[GGA-PBEsol] Hf2TaGe2 (space group P4/mbm, No. 127): bulk elastic modulus = 166 GPa
[MACE-MPA-0 (machine-learned potential)] In2SnAs (space group P6_3/mmc, No. 194): bulk elastic modulus = 44 GPa
[r²SCAN] Nb3Ru5Ni4 (space group Pmmm, No. 47): bulk elastic modulus = 261 GPa
[PET-OMat-S (machine-learned potential)] Nb5Cr2 (space group R-3m, No. 166): bulk elastic modulus = 182 GPa